First-principles data

Task: estimate the DFT (LDA) result for a 2D form of BiSe₄Te (No. 10) (thickness of 4 layers).
Answer: vacuum work function 5.66 eV

Task: estimate the DFT (LDA) result for a (101̄0)-oriented surface of NbSiTi (No. 189) (17.6 Å slab).
Answer: vacuum work function 4.38 eV

Q: What does DFT-PBEsol give for a (110)-oriented surface of AuPd₄Sn (No. 12) (10.7 Å slab)?
A: The vacuum work function is 4.81 eV.

Task: estimate the WC result for a (110)-oriented film of GaMg₄Zn (≈12 Å thick, Ga → In substitution at the outermost Ga sites).
Answer: vacuum work function 3.44 eV

Q: What does MS-PBEl give for a 2D form of MoNbSe₃Te (No. 31) (1 monolayer) (remark: doubtful)?
A: The vacuum work function is 5.41 eV.

Task: estimate the HISS result for a (101̄0)-oriented surface of AuCuO₂ (No. 194) (7.7 Å slab) (remark: doubtful: this k-mesh is coarse for a metal).
Answer: vacuum work function 6.63 eV

Q: What does v2-sregTM give for a (110)-oriented surface of ordered In₀.₆Ga₀.₄Te (No. 139) (9.1 Å slab)?
A: The vacuum work function is 4.65 eV.

Task: estimate the r2SCAN+rVV10 result for a (101̄0)-oriented surface of Mg₆PdRh₂ (No. 164) (7.8 Å slab).
Answer: vacuum work function 3.90 eV